Computed values

crystal	case	functional	IAO partial charge of Cr [e]	IAO charge on the malonate ligand [e]	average IAO charge per water ligand [e]	net charge of the coordinated OH group in the intrinsic atomic orbital basis [e]	max q_IAO(H) [e]	Cr spin population
neutral complex [Cr(C3H2O4)(OH)(H2O)3] in water	octahedral, quartet, ligand bound by 2 carboxyl O; ligand, in any protonation state: malonate	ωB97M-V/SMD//B3LYP-D4 with no outer waters	1.51	-1.40	0.16	-0.58	0.442	2.90